Simulation summary

[r2SCAN + T-matrix and Boltzmann transport] ZnInGaO4 (R3m), P on O's site, ordered model, (3 Ga + 1 Zn)-coordinated O site, charge -1, no free-carrier scattering, 1e20 defects/cm³, averaged over directions (remark: this method missed its lab check on dopants that give free carriers; the defect's scattering is probably a little low; the real, disordered material conducts heat much less well): 300 K lattice thermal conductivity with phonon MFPs boundary-limited to 20 nm = 4.58 W/mK, 300 K lattice thermal conductivity with phonon MFPs boundary-limited to 100 nm = 7.16 W/mK, 300 K lattice thermal conductivity with phonon MFPs boundary-limited to 1000 nm = 11.4 W/mK
[HSE06 (partly with r2SCAN force constants) + T-matrix and Boltzmann transport] bixbyite In2O3 (Ia-3), Fe on In's site, S6-symmetric In site, neutral, 5 unpaired electrons (remark: the same calculation in r2SCAN missed its lab check; leaves out scattering by the defect's spin or reorientation): lattice contribution to the thermal conductivity at 300 K with 1 × 10¹⁷ defects per cm³ = 12.8 W/mK, lattice thermal conductivity at 300 K for a defect concentration of 1 × 10¹⁸ cm⁻³ = 12.8 W/mK, lattice thermal conductivity κl (300 K, 1e19 defects/cm³) = 12.7 W/mK, κph (T = 300 K, N_def = 1 × 10²⁰ cm⁻³) = 12.4 W/mK, lattice part of the thermal conductivity at 300 K with 1 × 10²¹ defects per cm³ = 10.6 W/mK
[PBEsol (partly with r2SCAN force constants) + T-matrix and Boltzmann transport] diamond cubic silicon, substitutional tungsten (WSi), neutral, 2 unpaired electrons, 1e20 defects/cm³ (remark: the same calculation in r2SCAN missed its lab check; leaves out scattering by the defect's spin or reorientation; from a small supercell, whose images affect the defect strongly): 300 K lattice thermal conductivity with phonon MFPs boundary-limited to 20 nm = 10.9 W/mK, 300 K lattice thermal conductivity with phonon MFPs boundary-limited to 100 nm = 19.0 W/mK, 300 K lattice thermal conductivity with phonon MFPs boundary-limited to 1000 nm = 26.6 W/mK
[r2SCAN + T-matrix and Boltzmann transport] 4H-silicon carbide, interstitial iron (Fe(i)), 4H polytype, neutral, 2 unpaired electrons, 1e20 defects/cm³, averaged over directions (remark: this method missed its lab check; leaves out scattering by the defect's spin or reorientation; rough, as an atom is too loosely held to be harmonic): lattice thermal conductivity at 300 K with defect scattering from force-constant changes only (defect mass neglected) = 172 W/mK
[r2SCAN + T-matrix and Boltzmann transport] zinc-blende GeSi, oxygen at the germanium position (OGe), ordered model, neutral, O relaxed off the site, like an interstitial beside a vacancy, 1e20 defects/cm³ (remark: this method missed its lab check; the real, disordered material conducts heat much less well): 300 K lattice thermal conductivity with phonon MFPs boundary-limited to 20 nm = 6.67 W/mK, 300 K lattice thermal conductivity with phonon MFPs boundary-limited to 100 nm = 11.6 W/mK, 300 K lattice thermal conductivity with phonon MFPs boundary-limited to 1000 nm = 17.7 W/mK
[HSE06 (partly with r2SCAN force constants) + T-matrix and Boltzmann transport] wurtzite aluminum nitride (P63mc, no. 186), boron at the aluminum position (BAl), neutral, 1e20 defects/cm³ (remark: the same calculation in r2SCAN missed its lab check): 300 K lattice thermal conductivity k⊥c = 265 W/mK, c-axis lattice thermal conductivity κL at 300 K = 243 W/mK
[PBEsol (partly with r2SCAN force constants) + T-matrix and Boltzmann transport] alpha-aluminum oxide, fluorine at the oxygen position (FO), charge -1, F relaxed off the site, like an interstitial beside a vacancy, no free-carrier scattering, 1e20 defects/cm³, averaged over directions (remark: the same calculation in r2SCAN missed its lab check on dopants that give free carriers): lattice thermal conductivity κL at 300 K in the mass-only approximation for defect scattering = 36.4 W/mK
[HSE06 (partly with r2SCAN force constants) + T-matrix and Boltzmann transport] β-Si3N4 (P63/m), C on N's site, 2c (on the threefold axis) N site, charge -1, no free-carrier scattering, averaged over directions (remark: the same calculation in r2SCAN missed its lab check on dopants that give free carriers; the defect's scattering is probably a little low; the change in the bonds probably reaches beyond the atoms calculated; this method makes the pure crystal's conductivity far too high): lattice contribution to the thermal conductivity at 300 K with 1 × 10¹⁷ defects per cm³ = 204 W/mK, lattice thermal conductivity at 300 K for a defect concentration of 1 × 10¹⁸ cm⁻³ = 204 W/mK, lattice thermal conductivity κl (300 K, 1e19 defects/cm³) = 201 W/mK, κph (T = 300 K, N_def = 1 × 10²⁰ cm⁻³) = 179 W/mK, lattice part of the thermal conductivity at 300 K with 1 × 10²¹ defects per cm³ = 109 W/mK
[HSE06 (partly with r2SCAN force constants) + T-matrix and Boltzmann transport] zinc-blende indium phosphide (F-43m, no. 216), molybdenum at the indium position (MoIn), charge +1, 2 unpaired electrons, no free-carrier scattering (remark: the same calculation in r2SCAN missed its lab check on dopants that give free carriers; the defect's scattering is probably a little low; leaves out scattering by the defect's spin or reorientation): lattice contribution to the thermal conductivity at 300 K with 1 × 10¹⁷ defects per cm³ = 71.6 W/mK, lattice thermal conductivity at 300 K for a defect concentration of 1 × 10¹⁸ cm⁻³ = 70.9 W/mK, lattice thermal conductivity κl (300 K, 1e19 defects/cm³) = 64.6 W/mK, κph (T = 300 K, N_def = 1 × 10²⁰ cm⁻³) = 40.3 W/mK, lattice part of the thermal conductivity at 300 K with 1 × 10²¹ defects per cm³ = 17.8 W/mK
[PBEsol (partly with r2SCAN force constants) + T-matrix and Boltzmann transport] cubic diamond (carbon), substitutional aluminum (AlC), charge -1, no free-carrier scattering (remark: the same calculation in r2SCAN missed its lab check on dopants that give free carriers): lattice contribution to the thermal conductivity at 300 K with 1 × 10¹⁷ defects per cm³ = 2300 W/mK, lattice thermal conductivity at 300 K for a defect concentration of 1 × 10¹⁸ cm⁻³ = 2180 W/mK, lattice thermal conductivity κl (300 K, 1e19 defects/cm³) = 1620 W/mK, κph (T = 300 K, N_def = 1 × 10²⁰ cm⁻³) = 781 W/mK, lattice part of the thermal conductivity at 300 K with 1 × 10²¹ defects per cm³ = 305 W/mK
[PBEsol (partly with r2SCAN force constants) + T-matrix and Boltzmann transport] zinc-blende gallium phosphide, zinc at the gallium position (ZnGa), charge -1, no free-carrier scattering (remark: the same calculation in r2SCAN missed its lab check on dopants that give free carriers; the defect's scattering is probably a little low): lattice contribution to the thermal conductivity at 300 K with 1 × 10¹⁷ defects per cm³ = 96.9 W/mK, lattice thermal conductivity at 300 K for a defect concentration of 1 × 10¹⁸ cm⁻³ = 96.8 W/mK, lattice thermal conductivity κl (300 K, 1e19 defects/cm³) = 95.7 W/mK, κph (T = 300 K, N_def = 1 × 10²⁰ cm⁻³) = 86.4 W/mK, lattice part of the thermal conductivity at 300 K with 1 × 10²¹ defects per cm³ = 53.9 W/mK
[HSE06 (partly with r2SCAN force constants) + T-matrix and Boltzmann transport] rutile SnO2 (P42/mnm), Pt on Sn's site, neutral, 1e20 defects/cm³ (remark: the same calculation in r2SCAN missed its lab check): 300 K lattice thermal conductivity k⊥c = 36.8 W/mK, c-axis lattice thermal conductivity κL at 300 K = 54.6 W/mK
[r2SCAN + T-matrix and Boltzmann transport] wurtzite GaN (P63mc), Mg on Ga's site, charge -1, no free-carrier scattering, 1e20 defects/cm³, averaged over directions (remark: this method missed its lab check on dopants that give free carriers): lattice thermal conductivity κL at 300 K in the mass-only approximation for defect scattering = 174 W/mK
[PBEsol (partly with r2SCAN force constants) + T-matrix and Boltzmann transport] wurtzite BeO (P63mc), Mg on Be's site, charge -2, no free-carrier scattering, 1e20 defects/cm³, averaged over directions (remark: the same calculation in r2SCAN missed its lab check on dopants that give free carriers; the defect's scattering is probably a little low): 300 K lattice thermal conductivity with phonon MFPs boundary-limited to 20 nm = 34.0 W/mK, 300 K lattice thermal conductivity with phonon MFPs boundary-limited to 100 nm = 57.7 W/mK, 300 K lattice thermal conductivity with phonon MFPs boundary-limited to 1000 nm = 76.8 W/mK
[PBEsol (partly with r2SCAN force constants) + T-matrix and Boltzmann transport] β-Ga2O3 (C2/m), Se on O's site, threefold (two octahedral Ga neighbors) O site, neutral, averaged over directions (remark: the same calculation in r2SCAN missed its lab check): lattice contribution to the thermal conductivity at 300 K with 1 × 10¹⁷ defects per cm³ = 17.0 W/mK, lattice thermal conductivity at 300 K for a defect concentration of 1 × 10¹⁸ cm⁻³ = 16.9 W/mK, lattice thermal conductivity κl (300 K, 1e19 defects/cm³) = 16.7 W/mK, κph (T = 300 K, N_def = 1 × 10²⁰ cm⁻³) = 14.8 W/mK, lattice part of the thermal conductivity at 300 K with 1 × 10²¹ defects per cm³ = 9.39 W/mK
[PBEsol (partly with r2SCAN force constants) + T-matrix and Boltzmann transport] diamond-cubic germanium (Fd-3m, no. 227), interstitial aluminum (Al(i)), charge +1, no free-carrier scattering, 1e20 defects/cm³ (remark: the same calculation in r2SCAN missed its lab check on dopants that give free carriers; from a small supercell, whose images affect the defect strongly; the host's gap nearly or wholly closes in this functional): lattice thermal conductivity at 300 K with defect scattering from force-constant changes only (defect mass neglected) = 36.8 W/mK
[PBEsol (partly with r2SCAN force constants) + T-matrix and Boltzmann transport] zinc-blende aluminum arsenide, silicon at the aluminum position (SiAl), charge +1, no free-carrier scattering, 1e20 defects/cm³ (remark: the same calculation in r2SCAN missed its lab check on dopants that give free carriers; the defect's scattering is probably a little low): 300 K lattice thermal conductivity with phonon MFPs boundary-limited to 20 nm = 7.26 W/mK, 300 K lattice thermal conductivity with phonon MFPs boundary-limited to 100 nm = 17.5 W/mK, 300 K lattice thermal conductivity with phonon MFPs boundary-limited to 1000 nm = 37.5 W/mK